Gd2LaYO6 (space group P3m1), 1 + 1 superlattice / SevenNet-l3i5 (machine-learned potential) / Hill shear modulus: 33.99 GPa / VRH-averaged elastic modulus E: 93.65 GPa / elastic stiffness c11: 213.5 GPa / elastic stiffness c12: 131.4 GPa / elastic stiffness c13: 87.07 GPa / elastic stiffness c33: 149.1 GPa
Cd3SSeTe (space group Cm) / Stillinger-Weber (force field) / Hill shear modulus: 28.69 GPa / VRH-averaged elastic modulus E: 72.51 GPa / highest phonon frequency at q = 0 for the cell used in the calculation: 354.0 cm-1
ZnHfO3 (space group R-3c) / MACE-MPA-0 (machine-learned potential) / Hill shear modulus: 86.80 GPa / VRH-averaged elastic modulus E: 225.4 GPa / elastic stiffness c11: 348.5 GPa / elastic stiffness c12: 169.2 GPa / elastic stiffness c13: 122.6 GPa / elastic stiffness c33: 219.7 GPa
zinc-blende SiGe, SL with (m, n) = (1, 1) / SevenNet-0 (machine-learned potential) / Hill shear modulus: 31.46 GPa / VRH-averaged elastic modulus E: 83.07 GPa
ZrTiCl8 (space group P2), SL with (m, n) = (1, 1) / MACE-MPA-0+D3(BJ) (machine-learned potential) / Hill shear modulus: 7.64 GPa / VRH-averaged elastic modulus E: 19.57 GPa / highest phonon frequency at q = 0 for the cell used in the calculation: 430.3 cm-1 / ν (Hill average): 0.280
B2 KCl / PBE / Hill shear modulus: 9.41 GPa / VRH-averaged elastic modulus E: 24.36 GPa / elastic stiffness c11: 48.98 GPa / elastic stiffness c12: 5.10 GPa / elastic stiffness c44: 4.90 GPa / ν (Hill average): 0.294 [experiment: KCl (NaCl structure, Fm-3m): Young's modulus = 24.25 GPa (polycrystal, 298 K, Voigt-Reuss-Hill average of single-crystal constants, from single-crystal elastic constants); KCl (cubic, Fm-3m): Poisson's ratio = 0.27 (polycrystal, 293 K); KCl (rock salt, Fm-3m): shear modulus = 9.44 GPa (295 K, Hill average from single-crystal elastic constants, ultrasonic pulse)]
HfTiPdZn (space group P4mm), SL with (m, n) = (1, 1) / MACE-MPA-0 (machine-learned potential) / Hill shear modulus: 26.18 GPa / VRH-averaged elastic modulus E: 72.55 GPa / highest phonon frequency at q = 0 for the cell used in the calculation: 199.9 cm-1
CdHg2Zn3Se3S3 (space group Cm), SL with (m, n) = (1, 1) / MACE-MPA-0 (machine-learned potential) / Hill shear modulus: 18.28 GPa / VRH-averaged elastic modulus E: 48.76 GPa / highest phonon frequency at q = 0 for the cell used in the calculation: 250.9 cm-1 / ν (Hill average): 0.334 / aggregate compressional wave velocity VP: 3.565 km/s / polycrystalline shear wave velocity: 1.781 km/s
Al2AsP (space group P4/mmm), SL with (m, n) = (1, 1) / PET-OMAD-S (machine-learned potential) / Hill shear modulus: 35.08 GPa / VRH-averaged elastic modulus E: 93.51 GPa / ν (Hill average): 0.333 / aggregate compressional wave velocity VP: 5.989 km/s / polycrystalline shear wave velocity: 2.998 km/s / θD from the mean sound velocity: 389.4 K
CdHgSSe (space group P2221), 1 + 1 superlattice / Stillinger-Weber (force field) / Hill shear modulus: 28.10 GPa / VRH-averaged elastic modulus E: 72.62 GPa / ν (Hill average): 0.292 / aggregate compressional wave velocity VP: 3.789 km/s / polycrystalline shear wave velocity: 2.053 km/s / θD from the mean sound velocity: 229.0 K
V3Mn3SnPb (space group P3m1), SL with (m, n) = (2, 2) / PET-OMat-S (machine-learned potential) / Hill shear modulus: 53.09 GPa / VRH-averaged elastic modulus E: 135.0 GPa
PbSnSSe (space group R3m) / PET-OMat-S (machine-learned potential) / Hill shear modulus: 14.68 GPa / VRH-averaged elastic modulus E: 38.97 GPa / elastic stiffness c11: 68.02 GPa / elastic stiffness c12: 26.17 GPa / elastic stiffness c13: 28.52 GPa / elastic stiffness c33: 43.55 GPa
In2GaAlSb2As2 (space group Pm), SL with (m, n) = (1, 1) / PET-OMat-S (machine-learned potential) / Hill shear modulus: 25.30 GPa / VRH-averaged elastic modulus E: 64.04 GPa / highest phonon frequency at q = 0 for the cell used in the calculation: 313.4 cm-1
BaSrZrSnO6 (space group Pmmm), SL with (m, n) = (1, 1) / rigid-ion Morse (force field) / Hill shear modulus: 95.19 GPa / VRH-averaged elastic modulus E: 239.9 GPa / highest phonon frequency at q = 0 for the cell used in the calculation: 877.2 cm-1 / ν (Hill average): 0.260 / aggregate compressional wave velocity VP: 6.867 km/s / polycrystalline shear wave velocity: 3.912 km/s
MgZnCd2O4 (space group P4/mmm), SL with (m, n) = (1, 1) / SevenNet-0 (machine-learned potential) / Hill shear modulus: 49.30 GPa / VRH-averaged elastic modulus E: 133.5 GPa / elastic stiffness c11: 203.6 GPa / elastic stiffness c12: 127.2 GPa / elastic stiffness c13: 125.7 GPa / elastic stiffness c33: 205.9 GPa
MnFeCoNi (space group Pmmm), 2 + 2 superlattice / PET-OMat-S (machine-learned potential) / Hill shear modulus: 51.05 GPa / VRH-averaged elastic modulus E: 137.7 GPa / ν (Hill average): 0.349 / aggregate compressional wave velocity VP: 5.163 km/s / polycrystalline shear wave velocity: 2.486 km/s / θD from the mean sound velocity: 368.9 K [experiment: MnFeCoNi (Fm-3m): shear modulus = 77 GPa (polycrystal), Poisson's ratio = 0.22 (polycrystal)]
Ag2CuAl (space group P4/mmm) / EAM (force field) / Hill shear modulus: 40.54 GPa / VRH-averaged elastic modulus E: 109.6 GPa / elastic stiffness c11: 155.3 GPa / elastic stiffness c12: 105.7 GPa / elastic stiffness c13: 106.5 GPa / elastic stiffness c33: 156.6 GPa
MgPb2ZnTe4 (space group Cm) / PET-OMat-S (machine-learned potential) / Hill shear modulus: 12.54 GPa / VRH-averaged elastic modulus E: 33.12 GPa / highest phonon frequency at q = 0 for the cell used in the calculation: 236.1 cm-1 / ν (Hill average): 0.321 / aggregate compressional wave velocity VP: 2.806 km/s / polycrystalline shear wave velocity: 1.441 km/s
Cs2AgAuO2 (space group C2/m), SL with (m, n) = (1, 1) / SevenNet-0 (machine-learned potential) / Hill shear modulus: 4.90 GPa / VRH-averaged elastic modulus E: 13.32 GPa / highest phonon frequency at q = 0 for the cell used in the calculation: 537.5 cm-1 / ν (Hill average): 0.358 / aggregate compressional wave velocity VP: 2.060 km/s / polycrystalline shear wave velocity: 0.968 km/s